First-principles data

Compound, Space group, Functional, Result
Tm2S3, Pnma, r2SCAN, bulk modulus 89 GPa
Co3Cu5, "R-3m, rhombohedral", r2SCAN, shear modulus 71 GPa; Young's modulus 188 GPa